## CuNi (space group P6_3/mmc, #194)
DFT-PBEsol results
density of states within about 0.4 eV of the Fermi energy: 1.162 states/eV per atom

## FeIr4Co3 (space group C2/m), Ru substituting for Ir, 1 in 16
DFT-HSE06 results
density of states within about 0.4 eV of the Fermi energy: 0.553 states/eV per atom
near-EF spin polarization: 8.29 %
total spin moment ms of the cell: 47.69 μB
largest on-site spin moment: 3.541 μB